Task: estimate the r2SCAN+rVV10 result for the Ge1 N3 Na1 Si1 (110) surface (space group Cc).
Answer: semilocal ionization energy 4.82 eV and semilocal EA 0.84 eV